DFT results

| formula | case | method | remark | Gibbs free energy of the product complex relative to the separated reactants at 25 °C [kJ/mol] |
|---|---|---|---|---|
| aqueous cleavage of the Si-O bond of Si(OH)3-OB(OH)3⁻ (a cluster model of borosilicate glass) by two HF | associative reaction path, 1 M etchant as a preformed complex, 3 added explicit waters | PBE0-D3(BJ)/SMD//B3LYP-D4 | this method missed its lab check | -24.1 |
| breaking of the germanium-germanium bond in Ge(GeH3)(OH)2-GeH3 (a molecular model of germanium) by the HF2⁻ ion in water | 1 additional explicit water molecule(s), etchant 1 mol/L, associative pathway | r2SCAN-D4/SMD//B3LYP-D4 | this method missed its lab check; with so few waters the separated reactants lie too high, so the etchant seems too reactive | -12.6 |
| In(OH)2(H2O)-OGa(OH)2(H2O) cluster (model of an In-, Ga-, Zn- or Sn-based oxide such as IGZO or ITO) undergoing In-O bond cleavage by HF in aqueous solution | 3 additional explicit water molecules, 1 M etchant, pathway in which the metal first binds the incoming group | r2SCAN-D4/SMD//B3LYP-D4 | this method missed its lab check; includes the metal's uptake of water; the metal may hold too few waters; forms with a further bridge, which can be much lower, were left out | -70.5 |
| Si–P rupture in SiH2(OH)–PH2 by NH2O⁻ in aqueous medium (cluster model, Si:P) | 1 M etchant, 3 more waters treated explicitly, associative channel | ωB97M-V/SMD//B3LYP-D4 | this method missed its lab check | -81.5 |